First-principles data

- ordered AgInTe₁.₅Se₀.₅ in C2, no. 5, temperature: 900, bands: hse06, carriers: holes, doping: 19: strained cells' stresses (r2SCAN) longitudinal modulus, as AMSET was given it 62 GPa
- InGeAsSe in R3m, no. 160, temperature: 300, bands: hse06, carriers: electrons, doping: 19: strained cells' stresses (r2SCAN+rVV10) longitudinal modulus, as AMSET was given it 58 GPa
- ZnGaAlGeN₄ in I4̄, no. 82, temperature: 600, bands: hse06, carriers: holes, doping: 21: strained cells' stresses (r2SCAN) longitudinal modulus, as AMSET was given it 349 GPa
- CsCuO in Cmcm, no. 63, temperature: 600, bands: hse06, carriers: holes, doping: 19: strained cells' stresses (r2SCAN+U) longitudinal modulus, as AMSET was given it 33 GPa
- Sr₂Sn in Pnma, no. 62, temperature: 600, bands: hse06, carriers: electrons, doping: 19: strained cells' stresses (r2SCAN) longitudinal modulus, as AMSET was given it 48 GPa
- BaLa₂ZnTe₅ in I4/mcm, no. 140, temperature: 900, bands: hse06, carriers: electrons, doping: 19: strained cells' stresses (r2SCAN) longitudinal modulus, as AMSET was given it 65 GPa
- CsSnAs in P6₃mc, no. 186, temperature: 600, bands: hse06, carriers: holes, doping: 19: strained cells' stresses (r2SCAN) longitudinal modulus, as AMSET was given it 48 GPa
- AgIn(SeO₄)₂ in C2/m, no. 12: strained cells' stresses (r2SCAN) longitudinal modulus, as AMSET was given it 67 GPa
- ordered Mg₀.₅Hg₀.₅SiAs₂ in I4̄, no. 82: strained cells' stresses (r2SCAN) longitudinal modulus, as AMSET was given it 112 GPa
- MoO₃ in R3̄, no. 148, temperature: 900, bands: hse06, carriers: electrons, doping: 19: strained cells' stresses (r2SCAN) longitudinal modulus, as AMSET was given it 69 GPa
- Tl₂CuZnScTe₄ in R3m, no. 160, temperature: 600, bands: hse06, carriers: holes, doping: 19: strained cells' stresses (r2SCAN) longitudinal modulus, as AMSET was given it 64 GPa
- LuWB₄ in Pbam, no. 55, temperature: 600, bands: hse06, carriers: holes, doping: 19: strained cells' stresses (r2SCAN) longitudinal modulus, as AMSET was given it 508 GPa
- AgCuB₂Se₄ in P222₁, no. 17: strained cells' stresses (r2SCAN) longitudinal modulus, as AMSET was given it 135 GPa
- Cu₃HgZn₂GaSiTe₈ in P4̄, no. 81, temperature: 600, bands: hse06, carriers: holes, doping: 19: strained cells' stresses (r2SCAN) longitudinal modulus, as AMSET was given it 86 GPa
- Ag2CdGeTe4 in I-4, temperature: 900, bands: hse06, carriers: holes, doping: 19: strained cells' stresses (r2SCAN) longitudinal modulus, as AMSET was given it 62 GPa
- ordered KGa₀.₅Al₀.₅Sn₂ in Cc, no. 9, temperature: 600, bands: hse06, carriers: holes, doping: 19: strained cells' stresses (r2SCAN) longitudinal modulus, as AMSET was given it 78 GPa
- Zr₁₀Co₉CuSn₂Bi₈ in P4̄, no. 81, temperature: 900, bands: hse06, carriers: electrons, doping: 19: strained cells' stresses (r2SCAN) longitudinal modulus, as AMSET was given it 221 GPa
- ordered Hg₀.₇₅Zn₀.₂₅S in I4̄2m, no. 121, temperature: 600, bands: hse06, carriers: electrons, doping: 19: strained cells' stresses (r2SCAN) longitudinal modulus, as AMSET was given it 88 GPa
- MgCd2ZnSb4 in Pc, temperature: 600, bands: hse06, carriers: electrons, doping: 19: strained cells' stresses (r2SCAN) longitudinal modulus, as AMSET was given it 78 GPa
- CdZnSb2 in P21/c, temperature: 600, bands: hse06, carriers: holes, doping: 19: strained cells' stresses (r2SCAN) longitudinal modulus, as AMSET was given it 87 GPa
- HgMo₃S₆ in P6₃22, no. 182, temperature: 900, bands: hse06, carriers: holes, doping: 19: strained cells' stresses (r2SCAN+rVV10) longitudinal modulus, as AMSET was given it 58 GPa
- Ag₂CdSnTe₄ in I4̄, no. 82, temperature: 600, bands: hse06, carriers: electrons, doping: 19: strained cells' stresses (r2SCAN) longitudinal modulus, as AMSET was given it 59 GPa
- TlCuHfTe₃ in Pnma, no. 62: strained cells' stresses (r2SCAN+rVV10) longitudinal modulus, as AMSET was given it 57 GPa
- NaCu₃HfSe₄ in P4̄3m, no. 215, temperature: 900, bands: hse06, carriers: electrons, doping: 19: strained cells' stresses (r2SCAN) longitudinal modulus, as AMSET was given it 59 GPa